PdNb2S6 [C2/m], sheet, 1 layer / rev-vdW-DF2 / nearest-neighbor distance averaged over all atoms: 2.413 angstrom / thickness between the outermost atoms: 3.692 angstrom / lattice parameter a: 3.256 angstrom / b lattice parameter: 18.14 angstrom
arsenic (As) [Cmce], isolated sheet, 2-layer-thick film / PBE+D3(BJ) / nearest-neighbor distance averaged over all atoms: 2.480 angstrom / thickness between the outermost atoms: 7.825 angstrom / mean layer spacing: 5.398 angstrom
CaNi2Ge2(100) surface [I4/mmm], 4.0 Å thick layer / PBEsol / nearest-neighbor distance averaged over all atoms: 2.396 angstrom / slab thickness between the outermost nuclei: 2.563 angstrom / shortest interatomic distance: 2.310 angstrom
LiAlO2 [P41212], (001) surface, 4.7 Å film / PBE / nearest-neighbor distance averaged over all atoms: 1.742 angstrom / slab thickness between the outermost nuclei: 3.349 angstrom / shortest interatomic distance: 1.677 angstrom
TaVRu2(110) surface [P4/mmm], 8.3 Å thick layer / r2SCAN / nearest-neighbor distance averaged over all atoms: 2.569 angstrom / slab thickness between the outermost nuclei: 6.396 angstrom / shortest interatomic distance: 2.468 angstrom
MgSn5O6 [Pmm2], isolated sheet, 2-layer-thick film / PBE+D3(BJ) / nearest-neighbor distance averaged over all atoms: 2.152 angstrom / thickness between the outermost atoms: 7.210 angstrom / mean layer spacing: 4.818 angstrom
Hf4ZrC2N3 [Imm2], (010) surface, 4.6 Å film / PBE / nearest-neighbor distance averaged over all atoms: 2.208 angstrom / slab thickness between the outermost nuclei: 2.489 angstrom / shortest interatomic distance: 2.155 angstrom
Hf2Zr2P4I3Cl, isolated sheet / PBEsol / nearest-neighbor distance averaged over all atoms: 2.628 angstrom / thickness between the outermost atoms: 3.580 angstrom / lattice parameter a: 7.635 angstrom / b lattice parameter: 13.50 angstrom / average nearest-neighbor distance around Cl (CN = 3): 2.720 angstrom / average nearest-neighbor distance around I (CN = 3): 3.025 angstrom
Fe2CoPd(110) surface [P4/mmm], 5.8 Å thick layer / PBE / nearest-neighbor distance averaged over all atoms: 2.464 angstrom / slab thickness between the outermost nuclei: 3.944 angstrom / shortest interatomic distance: 2.370 angstrom
B27 iron monoboride(001) surface, 7.9 Å thick layer / PBEsol / nearest-neighbor distance averaged over all atoms: 1.910 angstrom / slab thickness between the outermost nuclei: 6.941 angstrom / shortest interatomic distance: 1.678 angstrom
PtPdMg2(010) surface [C2/m], 6.0 Å thick layer / PBE / nearest-neighbor distance averaged over all atoms: 2.657 angstrom / slab thickness between the outermost nuclei: 4.996 angstrom / shortest interatomic distance: 2.591 angstrom
MnNiSe2 [R3m], sheet, 1 layer / rev-vdW-DF2 / nearest-neighbor distance averaged over all atoms: 2.357 angstrom / thickness between the outermost atoms: 3.311 angstrom / lattice parameter a: 3.817 angstrom
Li2ClI(11-20) surface [R-3m], 10.0 Å thick layer / PBE / nearest-neighbor distance averaged over all atoms: 2.547 angstrom / slab thickness between the outermost nuclei: 8.727 angstrom / shortest interatomic distance: 2.429 angstrom
CSi3(11-20) surface [P3m1], 11.8 Å thick layer / PBEsol / nearest-neighbor distance averaged over all atoms: 2.001 angstrom / slab thickness between the outermost nuclei: 11.52 angstrom / shortest interatomic distance: 1.824 angstrom
Cs2ClBr(10-10) surface [R-3m], 5.9 Å thick layer / PBE / nearest-neighbor distance averaged over all atoms: 3.448 angstrom / slab thickness between the outermost nuclei: 3.979 angstrom / shortest interatomic distance: 3.381 angstrom
ZrTiSi2 [Pmn21], (100) surface, 3.7 Å film / PBE / nearest-neighbor distance averaged over all atoms: 2.522 angstrom / slab thickness between the outermost nuclei: 2.115 angstrom / shortest interatomic distance: 2.409 angstrom